First-principles data

aqueous species IrCl₆³⁻, singlet octahedral complex by B3LYP-D4/C-PCM with no outer waters → Ir–Cl bond distance 2.420 Å